TaNb2B6 in P6/mmm, #191 by r2SCAN meta-GGA => modulus of elasticity in shear 211 GPa, elastic modulus 514 GPa
NiPd2Pt2 in I4/mmm, #139 by r2SCAN meta-GGA => E_f -0.1 eV atom⁻¹
Ge5TeSe4 in Pm, #6 by r2SCAN meta-GGA => ρ_calc 5.15 g/cm^3, crystal binding energy relative to isolated atoms 3.31 eV atom⁻¹
(NH4)2Cd(NH3)2(C2O4)Cl2 in P-1 by r²SCAN+rVV10 => hole self-trapping energy 1.37 eV, energy of the self-trapped hole level above the valence band maximum 3.36 eV